{"formula": "magnesium orthosilicate", "sg": "Fd-3m", "case": "neutral magnesium antisite on the silicon site (Mg_Si), 56-atom cell", "xc": "GGA-PBEsol", "net spin moment of the cell [μB]": 2, "largest spin moment on one atom [μB]": 0.232}
{"formula": "tungsten disulfide", "sg": "P6_3/mmc", "case": "isolated sheet, 2 layers", "xc": "LDA", "computed smallest direct gap [eV]": 1.861, "measured": "bulk WS2 (P63/mmc): smallest direct gap = 1.98 eV (300 K, A exciton transition energy, exciton binding not added)"}
{"formula": "bismuth phosphide", "sg": "R3m", "case": "(11-20) face, 6.1 Å film", "xc": "SCAN", "computed band gap [eV]": 0.4}
{"formula": "zinc blende indium nitride", "case": "(110) face, 8.8 Å film", "xc": "GGA-PBEsol", "electron affinity [eV]": 4.8, "measured": "InN (P63mc): electron affinity = 5.8 eV (approximate)"}